Calculated properties

When V_Al–V_Lu complex in LuAl2 [Fd-3m] is calculated with r2SCAN meta-GGA (remark: this method missed its lab check on diffusion in compounds), the effective formation energy (stoichiometric crystal at 300 °C) is 3.36 eV.

We ran DFT (PBEsol) on the Si adatom on Si-terminated W5Si3-type W5Si3(110) (unreconstructed) (remark: not checked against measurements; another, rearranged cut of this plane is lower) and found that its effective formation energy (against the bulk, stoichiometric crystal at 300 °C) is 1.04 eV.

When the Si monovacancy on the Pd termination of Fe2P-type Pd2Si(10-11) (bulk-terminated, minimum-surface-energy termination) is calculated with RPBE (remark: not checked against measurements; a lower form of the defect may exist; the crystal distorts easily, so it may depend on the cell), the effective formation energy (against the bulk, stoichiometric crystal at 300 °C) is 0.35 eV.

We ran DFT (PBEsol) on an isolated Ni adatom on cubic L1_2 Ni3Si(110) with mixed Ni/Si termination (bulk-terminated, minimum-surface-energy termination) (remark: not checked against measurements) and found that its effective formation energy (against the bulk, stoichiometric crystal at 300 °C) is 0.48 eV.

We ran RPBE on the Al vacancy on Al/Cu-terminated C2/m CuAl(100) (ideal cut, lowest-energy termination, cell with β = 125°) (remark: not checked against measurements; its lowest form is Al vacancy plus Cu vacancy plus Cu adatom; this ideal face wouldn't be stable in equilibrium) and found that its effective formation energy (against the bulk, stoichiometric crystal at 300 °C) is 0.70 eV.

When Al_Zr-V_Zr pair in AlZr [Cmcm] is calculated with r2SCAN meta-GGA (remark: this method missed its lab check on diffusion in compounds; its lowest form is Al vacancy plus 2 × Al on Zr's site; uses lower magnetic states in which it wasn't relaxed), the effective formation energy (stoichiometric crystal at 300 °C) is 4.00 eV.

We ran RPBE on the Al adatom on Ca-terminated I4/mmm Al4Ca(001) (ideal cut, lowest-energy termination) (remark: not checked against measurements; uses lower magnetic states in which it wasn't relaxed; this ideal face wouldn't be stable in equilibrium) and found that its effective formation energy (against the bulk, stoichiometric crystal at 300 °C) is 0.88 eV.

We ran RPBE on interstitial Al in PtAl [P213] (remark: not checked against measurements; its lowest form is Al on Pt's site plus Pt interstitial) and found that its effective formation energy (stoichiometric crystal at 300 °C) is 4.19 eV and its binding energy (positive if they attract) (Al on Pt's site and Pt interstitial) is 1.66 eV.

We ran RPBE on a W self-interstitial in WAl5 [P6322] (remark: not checked against measurements; its lowest form is W on Al's site plus Al interstitial; may depend on the cell's size) and found that its effective formation energy (stoichiometric crystal at 300 °C) is 5.70 eV and its binding energy (positive if they attract) (W on Al's site and Al interstitial) is 0.27 eV.

We ran r2SCAN meta-GGA on the aluminum monovacancy on the mixed aluminum–hafnium termination of CrB-type HfAl(001) (unreconstructed) (remark: not checked against measurements; this ideal face wouldn't be stable in equilibrium) and found that its effective formation energy (against the bulk, stoichiometric crystal at 300 °C) is 0.88 eV.

When the Al adatom on Al-terminated D513 Cu2Al3(0001) (unreconstructed) is calculated with RPBE (remark: not checked against measurements; another, rearranged cut of this plane is lower; this ideal face wouldn't be stable in equilibrium), the effective formation energy (against the bulk, stoichiometric crystal at 300 °C) is -0.04 eV.

When Al_La-V_La pair in LaAl2 [Fd-3m] is calculated with DFT (PBEsol) (remark: the same calculation in r2SCAN missed its lab check on diffusion in compounds), the effective formation energy (stoichiometric crystal at 300 °C) is 2.97 eV.

When the Si vacancy on Si-terminated fluorite NiSi2(111) (bulk-terminated, minimum-surface-energy termination) is calculated with r2SCAN meta-GGA (remark: not checked against measurements; which defect holds an off-stoichiometry is unsure; this ideal face wouldn't be stable in equilibrium), the effective formation energy (against the bulk, stoichiometric crystal at 300 °C) is 0.94 eV.

We ran DFT (PBEsol) on Al_Mo-V_Mo pair in MoAl5 [R-3c] (remark: the same calculation in r2SCAN missed its lab check on diffusion in compounds) and found that its effective formation energy (stoichiometric crystal at 300 °C) is 2.04 eV.

We ran DFT (PBEsol) on a missing Al atom in AuAl2 (purple plague) [Fm-3m] (remark: the same calculation in r2SCAN missed its lab check on diffusion in compounds) and found that its effective formation energy (stoichiometric crystal at 300 °C) is 1.62 eV.

We ran DFT (PBEsol) on Al_Re-V_Re pair in ReAl6 [Cmcm] (remark: the same calculation in r2SCAN missed its lab check on diffusion in compounds) and found that its effective formation energy (stoichiometric crystal at 300 °C) is 2.32 eV.

We ran RPBE on the Si adatom on the Lu/Si-terminated (001) surface of CrB-type LuSi (unreconstructed) (remark: not checked against measurements; this ideal face wouldn't be stable in equilibrium) and found that its effective formation energy (against the bulk, stoichiometric crystal at 300 °C) is -0.13 eV.

When the Rh monovacancy on the Si termination of MnP-type RhSi(011) (bulk-terminated, minimum-surface-energy termination) is calculated with r2SCAN meta-GGA (remark: not checked against measurements), the effective formation energy (against the bulk, stoichiometric crystal at 300 °C) is 1.41 eV.

We ran DFT (PBEsol) on a vacant Ru site on the Al/Ru-terminated (110) facet of RuAl (structure type CsCl) (unreconstructed) (remark: not checked against measurements; uses lower magnetic states in which it wasn't relaxed) and found that its effective formation energy (against the bulk, stoichiometric crystal at 300 °C) is 0.41 eV.

When Al_Ni-V_Ni pair in Al3Ni2 [P-3m1] is calculated with DFT (PBEsol) (remark: the same calculation in r2SCAN missed its lab check on diffusion in compounds), the effective formation energy (stoichiometric crystal at 300 °C) is 1.05 eV.

When V_Mo–V_Si complex in Mo5Si3 (pentamolybdenum trisilicide) [I4/mcm] is calculated with r2SCAN meta-GGA (remark: this method missed its lab check on diffusion in compounds), the effective formation energy (stoichiometric crystal at 300 °C) is 2.65 eV.

When the Rh vacancy on Rh-terminated Pnma Rh2Si(100) (bulk-terminated, minimum-surface-energy termination) is calculated with DFT (PBEsol) (remark: not checked against measurements; a lower form of the defect may exist), the effective formation energy (against the bulk, stoichiometric crystal at 300 °C) is 0.24 eV.

We ran DFT (PBEsol) on Ni vacancy in Ni5Al3 [Cmmm] (with the a axis shorter than b) (remark: the same calculation in r2SCAN missed its lab check on diffusion in compounds) and found that its effective formation energy (stoichiometric crystal at 300 °C) is 1.00 eV.

We ran RPBE on a Ta self-interstitial in TaSi2 (tantalum disilicide) [P6222] (remark: not checked against measurements) and found that its effective formation energy (stoichiometric crystal at 300 °C) is 6.61 eV.

We ran DFT (PBEsol) on a Zr self-interstitial in Al3Zr4 [P6/mmm] (remark: not checked against measurements; its lowest form is Zr on Al's site plus Al interstitial) and found that its effective formation energy (stoichiometric crystal at 300 °C) is 4.66 eV and its binding energy (positive if they attract) (Zr on Al's site and Al interstitial) is 0.83 eV.

We ran RPBE on the Al vacancy on Al-terminated L12 Al3Zr(110) (ideal cut, lowest-energy termination) (remark: not checked against measurements) and found that its effective formation energy (against the bulk, stoichiometric crystal at 300 °C) is 0.28 eV.

When a vacancy on the Si sublattice at the Si/V-terminated (0001) facet of VSi2 (C40) (unreconstructed) is calculated with RPBE (remark: not checked against measurements; its lowest form is V vacancy plus V on Si's site; uses lower magnetic states in which it wasn't relaxed; this ideal face wouldn't be stable in equilibrium), the effective formation energy (against the bulk, stoichiometric crystal at 300 °C) is 0.92 eV.

We ran DFT (PBEsol) on a Zr self-interstitial in Zr2Si (dizirconium silicide) [I4/mcm] (remark: not checked against measurements) and found that its effective formation energy (stoichiometric crystal at 300 °C) is 5.86 eV.

When the Mo vacancy on Mo/Si-terminated A15 Mo3Si(100) (ideal cut, lowest-energy termination) is calculated with r2SCAN meta-GGA (remark: not checked against measurements), the effective formation energy (against the bulk, stoichiometric crystal at 300 °C) is 0.86 eV.

When the Ir vacancy on Ir/Si-terminated MnP-type IrSi(010) (ideal cut) is calculated with DFT (PBEsol) (remark: not checked against measurements; the perfect crystal would probably distort at 0 K; this ideal face wouldn't be stable in equilibrium; the crystal distorts easily, so it may depend on the cell; may not be converged with the cell's size), the effective formation energy (against the bulk, stoichiometric crystal at 300 °C) is 0.68 eV.

We ran r2SCAN meta-GGA on V_Zr–V_Al complex in AlZr3 [Pm-3m] (remark: this method missed its lab check on diffusion in compounds) and found that its effective formation energy (stoichiometric crystal at 300 °C) is 4.35 eV.

When the Ti adatom on Al/Ti-terminated L10 TiAl(110) (unreconstructed) is calculated with DFT (PBEsol) (remark: not checked against measurements; its lowest form is Ti on Al's site plus Al adatom; uses lower magnetic states in which it wasn't relaxed), the effective formation energy (against the bulk, stoichiometric crystal at 300 °C) is 1.59 eV.